Calculated properties

Calculations on InGa5Al2Te8 (P3m1) with PET-OMAD-S+D3(BJ) (machine-learned potential) yield an elastic constant C44 of 14.23 GPa and a Poisson's ratio (Hill average) of 0.262.
With GGA-PBE, we obtain for trigonal Mn5Nb5Si6 (P31m) (at 2 GPa) a volume of 14 Å³/atom.
Calculations on WC-type NbN (P-6m2) (+2.25% biaxial strain in the (0001) plane) with DFT-LDA (remark: without LO-TO splitting) yield a highest zone-center phonon of 537 cm-1.
With r²SCAN, we obtain for tetragonal PbSnSr2O6 (P4/mmm) (at 2 GPa) a volume of 14 Å³/atom.